LiSrAl3N4 (P-1) by DFT-r2SCAN => energy of formation -1.4 eV per atom